## Ru substituting for Al at the Σ5 (310)[001] symmetric tilt grain boundary in NiAl with the CsCl structure, on an Al site at a distance of 1.9 Å from the grain boundary plane, 1 solute atom per 0.78 nm² of boundary
DFT (r2SCAN) results
remark: not checked against measurements
E_seg relative to a substitutional site in bulk NiAl (negative if bound): -0.16 eV